Calculated properties

- Cu₄UO₅ (space group I4/m, No. 87): DFT-LDA (remark: doubtful: it includes the strain energy of another functional's geometry) ΔEf -1.5 eV per atom